formula, case, method, remark, result
SiHF* dissociation to SiF* + H* at the (211) surface of iridium, -, harmonic transition-state theory on RPBE//rev-vdW-DF2, the saddle is mainly another motion than the bond's breaking, "log10 of the forward rate constant in s⁻¹ (200 °C) 10.7; log10 of the forward rate constant in s⁻¹ (300 °C) 11.0; log10 of the forward rate constant in s⁻¹ (400 °C) 11.2; log10 of the backward rate constant in s⁻¹ (300 °C, per site at unit coverages) -1.8"
antiparallel bilayer of BN in Ab Ba stacking, "sites lettered from the bottom, anions in capitals", rev-vdW-DF2, not checked against measurements, interlayer shear mode of rigid layers 33.5 cm-1; interlayer breathing mode of rigid layers 85.3 cm-1